Simulation summary

We ran DFT (r2SCAN) on Hf5Te4 in I4/m (+1% biaxial strain in the (001) plane) and found that its atomic volume is 24.3 Å³/atom.

When nickel (Ni) is calculated with DFT-PBEsol, the density of states within about 0.2 eV of the Fermi energy is 1.674 states/eV per atom, the ⟨vF⟩ is 2.789 10⁵ m/s, the spin polarization near the Fermi level is -79.91 %, the Hill shear modulus is 105.7 GPa, the Young's modulus E in the Hill approximation is 274.6 GPa and the elastic constant C11 is 312.6 GPa. When it is measured, the shear modulus is 76 GPa (electroformed), the Young's modulus is 205 GPa (fcc, 288 K) and the C11 is 245 GPa (fcc).

We ran rSCAN on SnMnGe in I4mm and found that its atomic volume is 19.1 Å³/atom.

We ran hybrid DFT (HSE06) on Ir2SbAsS2 in P21 and found that its shortest Ir nearest-neighbour distance is 2.385 Å and its d_max from Ir to its first coordination shell is 2.551 Å.

We ran DFT-PBEsol on Co2Fe3Rh2Ir in Fmmm and found that its formation energy from the elements is 0.03 eV per atom.

We ran DFT (r2SCAN) on USi2 in P6/mmm (remark: doubtful: a missing or small moment may come from starting with too little spin, or none) and found that its formation energy from the elements is -0.14 eV per atom. Experimentally, USi2 (phase not stated) has a formation enthalpy of -31.1 kcal/mol (298 K).

When Al2HfF8 in C2/m (+2% biaxial strain in the (010) plane) is calculated with TM, the computed band gap Eg is 2.84 eV.

We ran hybrid DFT (HSE06) on C10H8I2N2Ni in C2/c and found that its computed minimum vertical band gap is 2.363 eV and its hole effective mass (harmonic mean over directions) is 2.439 m0.